Calculated properties

PBEsol on HSE06 geometries run on cubic Y2O3 (Ia-3), Al on Y's site next to Si on Y's site, charge 0, spin 1/2, on the Y site with 6 O at a mean 2.28 Å and the Y site with 6 O at a mean 2.28 Å, about C1 symmetry, nucleus: Y with 6 O at 2.20 to 2.72 Å, with the most spin (remark: hardly checked against measurements for such a metal; this charge is never the stable one; the orbital term is left out, and may be large; the isotropic part lacks core polarization) finished: isotropic ⁸⁹Y hyperfine coupling a = -84.8 MHz, axial ⁸⁹Y hyperfine coupling b (A∥ = a + 2b) = -3.89 MHz